formula, symmetry, case, theory, remark, result
trigonal VInSrF₆, No. 149, -, SevenNet-l3i5 (machine-learned potential), -, Hill-averaged shear modulus G_H 6.69 GPa; Hill-averaged Young's modulus 18.28 GPa; second-order elastic constant C11 46.09 GPa; second-order elastic constant C12 37.15 GPa; second-order elastic constant C13 12.91 GPa; second-order elastic constant C33 21.03 GPa
Li2CaMgI6, R3, -, SevenNet-l3i5 (machine-learned potential), without LO-TO splitting, maximum zone-center phonon frequency (no LO-TO splitting) 230 cm⁻¹
C4S6, P21/c, -, DFT-LDA, -, directionally averaged hole effective mass (harmonic mean) 2.053 m0
pyrite-type SiN₂, -, +2.4% biaxial (001) strain at constant perpendicular cell length, DFT-LDA, -, electron effective mass m* 0.66 m0
tetragonal V₃B₂, No. 127, +0.8% equibiaxial strain in (001), HSE06 hybrid DFT, -, density of states within about 0.2 eV of the Fermi energy 0.238 states/eV per atom
TaMoSi2C4, P3m1, -, GGA-PBEsol, -, mean atomic volume 11.8 A^3/atom
tetragonal PtCoAs, No. 129, -, r²SCAN-L, -, density of states within about 0.2 eV of the Fermi energy 0.293 states/eV per atom
monoclinic Sn₂CaO₅, No. 15, -, vdW-DF-cx, doubtful: it includes the strain energy of another functional's geometry, formation energy -2.12 eV per atom
monoclinic C₁₄F₈S₂, No. 14, -, B3PW91, -, calculated bandgap 4.09 eV
Ru3Ga2B2, Cmmm, -, r2SCAN meta-GGA, -, mean atomic volume 11.3 A^3/atom
tetragonal Al₄Fe₅Cr, No. 123, +2.25% strain applied along the [001] axis, GGA-PBEsol, -, calculated bandgap 0.00 eV
orthorhombic Lu₅N₃O₃, No. 25, -, HLE16, -, electron effective mass m* 1.06 m0